First-principles data

MnFe₂B(100) surface (I-4), d_slab = 8.3 Å by HSE06 hybrid DFT => workfunction 4.09 eV
La₃CdO₄ (Pm-3m) by DFT-LDA => DOS within ~0.4 eV of E_F 0.357 states/eV per atom
alpha-Zn₃P₂, As_P defect (site 2 of 3), substituted fraction x = 1/16 by HSE06 hybrid DFT => computed widest band gap in the vicinity of the Fermi level 1.136 eV, computed energy of the lowest unoccupied state relative to the highest occupied state 1.136 eV; vs experiment: undoped Zn3P2 (tetragonal, P42/nmc): band gap = 1.5 eV (direct)
RbLaTl2I6 (R3), Cd substituting for Tl (site 1 of 2), 1 in 6 by HSE06 hybrid DFT => energy of substitution 1.40 eV
Pd₈Ga₂Ge (Immm) by DFT (PBEsol) => wavenumber of the lowest-lying optical phonon at the Brillouin zone centre (negative if imaginary) 76.55 1/cm
V₃AgS₆ (R-3) by PET-OMat-S (machine-learned potential) => enthalpy of formation -0.76 eV/atom
chalcopyrite CuInS2 (I-42d), Rh substituting for Cu, 1 in 8 by MACE-MPA-0 (machine-learned potential) => energy of substitution 1.21 eV
In5Al2N3As4 (R3m) by DFT (PBEsol) => DOS within ~0.4 eV of E_F 0.089 states/eV per atom